DFT results

TiSn3S8 (R-3m), +2% uniaxial strain along [11-20] by DFT (PBEsol) → atomic volume 22.4 Å3/atom
L21 Rh2CuSn by DFT (PBE) → a 6.218 Å, calculated density 10.72 g/cm^3, mean nearest-neighbor separation 2.692 Å, shortest Rh–X distance (X in the first shell) 2.692 Å, maximum distance from Rh to its first-shell neighbors 2.692 Å; vs experiment: a = 6.146 Å (L21 Heusler, powder, 298 K)
ordered Hf0.5Zr0.5Se2 (No. 115) by PET-MAD-S 1.6 (machine-learned potential) → atomic volume 24.2 Å3/atom
AuBiAsBr (No. 160) by DFT (LDA) → theoretical bandgap 0.00 eV